{"compound": "amorphous-phase Ga₂O₃", "system": "Ga atom (bonded to 4 O at 1.84 to 1.87 Å), quenched sample no. 7, free of defects", "method": "LAK on r2SCAN geometries", "remark": "such values missed their lab check; a learned potential made the glass", "quadrupole coupling C_Q of ⁷¹Ga [MHz]": -11.1}
{"compound": "amorphous phase of In-Ga-Zn-O with 4:1:1 cation stoichiometry", "system": "O atom (bonded to 3 In and 1 Zn; 3.96 Å from the defect) at interstitial H (charge -1; as a hydroxyl; nearest metals In at 2.6 Å, In at 2.7 Å, In at 2.7 Å, In at 3.0 Å and In at 3.1 Å)", "method": "LAK on r2SCAN geometries", "remark": "such values missed their lab check; a learned potential made the glass; it may ionize in a larger cell; metals trap two of the electrons, and in HSE06 such forms are almost never as stable as charge +1", "quadrupole coupling C_Q of ¹⁷O [MHz]": -1.33}
{"compound": "galena (PbS)", "space_group": "Fm-3m", "system": "interstitial K, with the pure elements as reservoirs", "method": "rev-vdW-DF2 with HSE06 band edges", "remark": "a lower state may be missing; not checked against measurements", "formation energy with Fermi level in mid gap [eV]": 1.04, "most stable charge with Fermi level in mid gap [e]": 1}
{"compound": "amorphous phase of In-Ga-Zn-O with 10:1:1 cation stoichiometry", "system": "O atom (bonded to 3 In and 1 Zn; 3.23 Å from the defect) at an O vacancy holding one H (charge -1; as H on metal; the missing O was bonded to 4 In; nearest metals In at 2.0 Å, In at 2.5 Å, In at 2.5 Å, Ga at 2.7 Å and In at 3.2 Å)", "method": "LAK on r2SCAN geometries", "remark": "such values missed their lab check; a learned potential made the glass; it may ionize in a larger cell; metals trap two of the electrons, and in HSE06 such forms are almost never as stable as charge +1; includes a lasting rearrangement of the glass", "quadrupole coupling C_Q of ¹⁷O [MHz]": 2.82}
{"compound": "rock salt AlN with B on 8.33% of the cation sites and La on 8.33% of the cation sites", "system": "stress-free, one quasi-random Al40B4La4N48 cell", "method": "DFT (PBEsol)", "remark": "the same calculation in r2SCAN+rVV10 missed its lab check", "energy relative to the wurtzite phase [meV per formula unit]": 334.0}
{"compound": "amorphous phase of In-Ga-Zn-O with 5:1:6 cation stoichiometry", "system": "In atom (bonded to 5 O at 2.07 to 2.28 Å), quenched sample no. 6, free of defects", "method": "r2SCAN with semicore states", "remark": "such values missed their lab check, which had only other elements; a learned potential made the glass", "quadrupole coupling C_Q of ¹¹⁵In [MHz]": 317}
{"compound": "wurtzite ZnO with substitutional Li on 4.17% of cations, charge-compensated by O vacancies on 2.08% of the O sublattice", "system": "zero stress, one Zn₄₆Li₂O₄₇ special quasirandom structure (SQS)", "method": "HSE06 hybrid DFT", "remark": "not checked against measurements", "longitudinal sound speed along c at open circuit [km/s]": 6.28}
{"compound": "amorphous phase of In-Ga-Zn-O with 1:3:6 cation stoichiometry", "system": "O atom (bonded to 1 In, 1 Ga and 1 Zn; to 1 In, 1 Ga and 2 Zn without the defect; 1.75 Å from the defect) at interstitial H (charge -1; as a hydroxyl; nearest metals Zn at 2.6 Å, Zn at 2.6 Å, Zn at 2.6 Å, Ga at 2.6 Å and Zn at 2.8 Å)", "method": "HSE06 on r2SCAN geometries", "remark": "such values missed their lab check; a learned potential made the glass; it may ionize in a larger cell; metals trap two of the electrons, and in HSE06 such forms are almost never as stable as charge +1; includes a lasting rearrangement of the glass; the sign means little, as η is near 1", "quadrupole coupling C_Q of ¹⁷O [MHz]": -1.84}
{"compound": "NbB₂", "space_group": "P6/mmm", "system": "vacancy-mediated potassium diffusion, substitutional on the Nb site, paired with V_Nb", "method": "r2SCAN meta-GGA", "remark": "not checked against measurements; the ideal crystal is unstable in this method; activation energies built on it missed their lab check", "migration barrier (within the (001) plane) [eV]": 6.14, "upper bound on the migration barrier (in all three dimensions) [eV]": 8.95, "top of the highest hop in which the guest moves (above the lowest guest-vacancy pair) [eV]": 3.17}
{"compound": "SnO2 (P42/mnm) with I on 3.12% of the O sites (1.7×10²¹ cm⁻³)", "system": "periodic array of neutral dopants, at the undoped r2SCAN lattice, site symmetry m, no spin-orbit coupling", "method": "TASK on r2SCAN geometries", "remark": "the same calculation in HSE06 missed its lab check; the host is distorted throughout the cell; another form is close in energy, and other methods may prefer it", "calculated change in the band gap (undoped host with as many electrons in jellium) [eV]": -0.030, "rise of the absorption edge (undoped host with as many electrons in jellium) [eV]": 1.717, "optical effective mass (undoped host with as many electrons in jellium) [m_e]": 0.456, "unscreened plasma energy (undoped host with as many electrons in jellium) [eV]": 2.28}
{"compound": "hexagonal GaN", "system": "zinc substituting for gallium adjacent to magnesium substituting for gallium, net magnetization 1 μB (q = -1), 0 μB (q = -2)", "method": "DD-r2SCAN", "remark": "the pair isn't bound at some charges; from an extrapolated curve; such barriers missed their lab check, and real ones can be far lower", "classical capture barrier from the configuration-coordinate curves (hole capture at charge -2) [eV]": 0.63}
{"compound": "gas-phase ligand exchange Al(CH3)2Cl + Si(CH3)3(N(CH3)2) → Al(N(CH3)2)(CH3)Cl + Si(CH3)4", "method": "ωB97X-D3(BJ)", "Al-C distance (reacting bond in the first reactant) [Å]": 1.94, "Al-C Mayer bond order (reacting bond in the first reactant)": 1.10, "Hirshfeld charge on the Al in the first reactant [e]": 0.58, "Si-N distance (reacting bond in the second reactant) [Å]": 1.74, "Si-N Mayer bond order (reacting bond in the second reactant)": 1.07, "Hirshfeld charge on the Si in the second reactant [e]": 0.41}
{"compound": "wurtzite ZnO", "space_group": "P63mc", "system": "Pt on Zn's site, charge -1, spin 1/2, about Cs symmetry, nucleus: O with 4 Zn at 1.94 to 1.99 Å, 3.18 Å from the atom with the most spin", "method": "HSE06 hybrid DFT", "net p spin on the atom (in its PAW sphere) [electrons]": 0.008}
{"compound": "rock-salt MgO:Sc with 4 Sc substituting for Mg and 2 Mg vacancies, 16 formula units", "system": "lowest-energy configuration found, zero stress, space group C2/m, pseudocubic axes with a ≤ b ≤ c", "method": "DFT (PBEsol)", "remark": "the same calculation in r2SCAN+rVV10 missed its lab check", "soft-mode frequency along a [cm-1]": 322, "soft-mode frequency along b [cm-1]": 322, "soft-mode frequency along c [cm-1]": 203, "soft-mode share of the ionic permittivity along a": 0.10, "soft-mode share of the ionic permittivity along b": 0.10, "soft-mode share of the ionic permittivity along c": 0.19}
{"compound": "thermal ALD of Ti5Si3 on Si/Ti-terminated Ti5Si3(0001) from Ti(CH3CH(CH3)O)4, then Si2Cl6, then H2", "system": "doses: 10 Pa for 2 s then 100 Pa for 10 s then 100 Pa for 10 s, with 5 s purges", "method": "a mean-field microkinetic model on rev-vdW-DF2 (worse than guessing on published processes)", "remark": "this model missed its lab check; the model has no sink for the precursor's carbon, so any that stays limits growth; some by-products' volatility is assumed; no growth of Ti5Si3, with solid TiCl3 favoured; that may be false, as this functional puts deposition too far uphill", "net Si growth per cycle (100 °C) [atoms/nm²]": 0.00, "net Ti growth per cycle (100 °C) [atoms/nm²]": 0.00}
{"compound": "amorphous In-Ga-Zn oxide (In:Ga:Zn = 3:1:1)", "system": "In atom (bonded to 5 O; 2.93 Å from the defect) at an O vacancy (charge +2; the missing O was bonded to 3 In and 1 Zn; nearest metals In at 2.5 Å, In at 2.6 Å, Zn at 2.7 Å, In at 2.9 Å and In at 3.4 Å)", "method": "LAK on r2SCAN geometries", "remark": "such values missed their lab check, which had only other elements; a learned potential made the glass", "quadrupole coupling C_Q of ¹¹⁵In [MHz]": 369}
{"compound": "gaseous Rh(CO)4", "system": "name: tetracarbonylrhodium", "method": "binary-encounter-Bethe (BEB) theory on G0W0 levels//ωB97X-D3(BJ)", "remark": "not checked against measurements", "total electron-impact ionization cross section at 8 eV [Å²]": 0.0707, "total electron-impact ionization cross section at 10 eV [Å²]": 0.451, "total electron-impact ionization cross section at 12 eV [Å²]": 1.29, "total electron-impact ionization cross section at 15 eV [Å²]": 2.51, "total electron-impact ionization cross section at 20 eV [Å²]": 5.56, "total electron-impact ionization cross section at 30 eV [Å²]": 11.0}
{"compound": "amorphous Al₂O₃ film on amorphous InGaZnO₄", "system": "added N atom (bonded to 1 O at 1.48 Å, 1 Ga at 1.85 Å, 1 Al at 1.89 Å and 1 In at 2.24 Å; 0.4 Å into the amorphous InGaZnO4 from the interface) at an O vacancy with 2 N in place of 2 O beside it (charge +2; 0.8 Å into the amorphous InGaZnO4 from the interface) in a stack", "method": "r2SCAN ΔSCF on HSE06 geometries", "remark": "atoms' shifts narrowly missed their lab check; one small model of the interface; includes a wider rearrangement of the stack", "core-level N 1s binding energy (from the valence band maximum of amorphous InGaZnO4, calibrated to one measured line) [eV]": 396.81}
{"compound": "hydroxylated α-Al2O3(1-102), with 4.1 terminal OH and 4.1 bridging OH per nm²", "system": "band of the bend of OH bonded to three Al (the highest in wavenumber of 4 such; 3 modes per cell) at the reacting site after the step O-H* + HfCl4 → O-HfCl3* + HCl, 1.2 nm² cell", "method": "DFT (PBEsol)", "remark": "not checked against measurements; the product may have lower forms", "infrared intensity (per cell, field normal to the surface) [km/mol]": 32}
{"compound": "PH₃ on β-Si₃N₄(0001) with 6.0 Si-H and 6.0 NH per nm²", "system": "molecularly adsorbed at 0.67 per nm²", "method": "ωB97M-V//r2SCAN+rVV10", "remark": "not checked against measurements", "adsorption energy (negative if bound) [eV]": -0.30}
{"compound": "alpha-CaF₂", "system": "platinum at an interstitial site", "method": "DD-RSH-CAM", "remark": "a lower state may be missing; spin-orbit coupling matters here, and is left out; less sure for a partly filled d or f shell; the host's gap may be too wide; this method missed its lab check", "transition level above valence band (+2/+1) [eV]": 6.61, "transition level below conduction band (+2/+1) [eV]": 6.74, "transition level above valence band (+1/0) [eV]": 7.87, "transition level below conduction band (+1/0) [eV]": 5.48, "transition level above valence band (0/-2) [eV]": 9.62, "transition level below conduction band (0/-2) [eV]": 3.73}
{"compound": "clean (110) face of SnO₂ in the tetragonal rutile structure", "system": "etch step ClF3(g) → ClF2 (on 1 O) + F (on 1 Sn) (ClF3 breaking its Cl-F bond), A_cell = 1.29 nm²", "method": "r2SCAN+rVV10", "remark": "sensitive to the slab's thickness", "zero-point correction to the adsorption energy before reaction [eV]": 0.03, "zero-point correction to the reaction energy (from the separated reactants to the product) [eV]": 0.03}
{"compound": "Si-I", "system": "lithium at an interstitial site adjacent to a platinum substitutional, charge +1, atom: Si with 1 Pt at 2.36 Å, 3 Si at 2.38 Å and 1 Li at 2.68 Å, 2.4 Å from the defect", "method": "HSE06 ΔSCF on r2SCAN geometries", "remark": "such values missed their lab check; the ground state's spin is unsure; one k-point can split like atoms by about 0.3 eV; the frozen core may make Si's shifts 10 to 20% too large", "core-level Si 2p binding-energy shift (relative to the perfect crystal) [eV]": 0.56}
{"compound": "amorphous InGaZnO₄ cooled from the melt at 270 K/ps", "system": "Ga atom (bonded to 4 O; 3.47 Å from the defect) at an O vacancy with one H 3.5 Å away (charge -1; as H on metal; the missing O was bonded to 1 In and 3 Zn; the metals nearest to the vacant site are In at 1.6 Å, In at 1.8 Å, Zn at 2.0 Å, Zn at 3.6 Å and In at 3.9 Å)", "method": "r2SCAN meta-GGA", "remark": "not checked against measurements; a learned potential made the glass; metals trap two of the electrons, and in HSE06 such forms are almost never as stable as charge +1; includes a lasting rearrangement of the glass; without the cell's charged background, about 0.2 eV higher per unit of positive charge; with the core hole its sign may differ", "initial-state Ga 1s binding-energy shift (relative to its element's mean in the defect-free film) [eV]": 0.18, "initial-state Ga 1s binding-energy shift (relative to the same atom without the defect) [eV]": 0.05}
{"compound": "unsupported 6-cation-layer HfO₂ (1̄11) slab cleaved from the monoclinic P21/c phase", "system": "adsorbate density 2 H₂O/44 Å² on each face", "method": "r2SCAN+rVV10", "remark": "not checked against measurements", "surface stress along the cell's 6.69 Å edge (positive if tensile) [N/m]": 1.80, "surface stress perpendicular to the cell's 6.69 Å edge (positive if tensile) [N/m]": 2.11, "magnitude of the shear surface stress along the cell's 6.69 Å edge [N/m]": 0.68}
{"compound": "vitreous La₂Si₂O₇", "system": "reaction Si-O + HCl → Si-Cl + H-O of one molecule with one Si-O bond, at one 1.61 Å bond between the attacked Si (bonded to 4 O) and the leaving O (bonded to 1 Si and 2 La, at 99° and 109° to the bond), selected for its low transition state", "method": "r2SCAN+rVV10", "remark": "a learned potential made the glass; other bonds change too; the molecule falls apart with no barrier; the attacked bond doesn't fully break; includes a lasting rearrangement of the glass", "zero-point correction to the reaction energy (from the free gas and the empty glass) [eV]": 0.16}
{"compound": "orthorhombic (Pca2_1) Hf₀.₅Zr₀.₅O₂(001) ferroelectric capacitor with O-terminated RuO₂(100) electrodes at zero bias", "system": "8 cation planes thick, ordered alloy, rutile RuO2 strained to fit the film, abrupt single-domain model, polarization counted from cubic fluorite, with 1 O added for each outermost cation at its top interface, at the bottom electrode", "method": "r2SCAN+rVV10", "remark": "this method missed its lab check; carriers spilled into the film in r2SCAN+rVV10, so barriers and fields reflect a pinned band edge, not the interface; sensitive to spin; includes any change in the interface's bonding", "change in the electron barrier on polarization switching (pointing away from the electrode minus toward it) [eV]": 1.57, "effective screening length [Å]": 0.138}
{"compound": "single adatom of Pt at a step of type A (square microfacet) on Hf(0001)", "method": "transition-state theory on RPBE with PBEsol's prefactor", "remark": "the same calculation in r2SCAN+rVV10 missed its lab check on barriers; the slab's magnetism may be an artefact; the prefactor is assumed, and may be tenfold off", "rate per path of descending the step by exchange (25 °C) [s⁻¹]": 1.8e-05, "rate per path of descending the step by exchange (100 °C) [s⁻¹]": 0.050, "rate per path of descending the step by exchange (250 °C) [s⁻¹]": 400, "rate per path of descending the step by exchange (400 °C) [s⁻¹]": 59000}
{"compound": "HfS₂, P-3m1 phase, with 4.17% of Hf replaced by Nb (6.2 × 10^20 cm^-3)", "system": "bulk layered crystal, periodic array of neutral dopants, at the undoped r2SCAN+rVV10 lattice, site symmetry 2/m, no spin-orbit coupling", "method": "r2SCAN on r2SCAN+rVV10 geometries", "remark": "not checked against measurements; another form is close in energy, and other methods may prefer it", "shift of the valence band edge on doping (aligned at the host's cores) [eV]": -0.006, "spectral weight kept by the valence band edge [%]": 100, "share of the valence band edge on Nb [%]": 0.1, "spin splitting of the valence band edge (minority minus majority) [eV]": 0.003, "shift of the conduction band edge on doping (aligned at the host's cores) [eV]": -0.114, "spectral weight kept by the conduction band edge [%]": 52}
{"compound": "vitreous ZrO₂", "system": "reaction Zr-O + HBr → Zr-Br + H-O of one molecule with one Zr-O bond, single representative site, r(Zr–O) = 2.38 Å, 6 O on the attacked Zr, 4 Zr on the leaving O, angles to the bond 86°/92°/92°", "method": "r2SCAN+rVV10", "remark": "a learned potential made the glass; other bonds change too; the molecule falls apart with no barrier", "zero-point correction to the reaction energy (from the free gas and the empty glass) [eV]": 0.19}
{"compound": "substitutional I impurity at a lattice site 0.3 Å beneath the (101̄1) surface of Ru", "system": "I displaced from the lattice site after relaxation", "method": "RPBE on rescaled rev-vdW-DF2 geometries", "remark": "the same calculation in rev-vdW-DF2 missed its lab check on pure metals", "substitution energy (I taken from gaseous HI minus ½ H2, Ru returned to solid Ru) [eV]": -0.67, "segregation energy (from the like site 4.4 Å deep, negative if this site is favored) [eV]": -4.77}
{"compound": "Al(Me-amd)(CH3)2 adsorbed on Al-terminated θ-CuAl2(001)", "system": "Me-amd: N,N'-dimethylacetamidinate", "method": "detailed balance with unit sticking on r2SCAN+rVV10//rev-vdW-DF2", "remark": "the same calculation in rev-vdW-DF2 missed its lab check on binding energies; some starts fell apart, so it may be short-lived", "log10 of the desorption rate constant in s⁻¹ (200 °C)": 0.6}